Computed values

Within r2SCAN+rVV10, a gain peak (mostly the antisymmetric N-C stretch of CH3 bonded to N) in the infrared difference spectrum (after less before, reacting groups only, field normal to the surface, 20 cm-1 line width) of the step O-H* + Mo(NMe2)4 → O-Mo(NMe2)3* + HNMe2 on (101)-oriented alpha-cristobalite SiO₂ with 4.9 Q3 Si-OH surface sites per nm² (1.6 nm² per periodic cell) (remark: such values missed their lab check in r2SCAN+rVV10; the product may have lower forms) is found to have a band position (harmonic approximation) of 1167 cm-1.
The band of the rock of CH3 bonded to C (mixed with the twist of CH2 bonded to C and two Rh; scissor of CH2 bonded to C and two Rh; the highest in wavenumber of 3 such; one mode per cell) at the reacting site before the step Et* + H* → C2H6 (earlier: C2H6 dissociates at a bond to H) on bare Rh(111) surface (1.0 nm² per periodic cell) was studied in rev-vdW-DF2 (remark: such values missed their lab check in r2SCAN+rVV10), where its band position (harmonic approximation) equals 1113 cm-1.
The band of the bend of SiH bonded to three Si (6 modes per cell) at the reacting site after the step Si-H* + Hf(OMe)4 → Si-Hf(OMe)3* + MeOH on H-terminated Si(100)-(2×1) (one H per dimer atom) (1.2 nm² per periodic cell) was studied in DFT-PBEsol (remark: the product may have lower forms), where its harmonic vibrational frequency (intensity-weighted average) equals 586 cm-1.
Within DFT-PBEsol, the band of the bend of OH bonded to two Hf (the lower in wavenumber of 2 such; one mode per cell) at the reacting site after the step O-H* + ZrCl4 → O-ZrCl3* + HCl on hydroxylated (1̄11)-oriented monoclinic HfO₂ surface with 2.3 × 10¹⁴ terminal and 2.3 × 10¹⁴ bridging OH per cm² (1.3 nm² per periodic cell) (remark: such values missed their lab check in r2SCAN+rVV10; the product may have lower forms) is found to have a band position (harmonic approximation) of 1028 cm-1.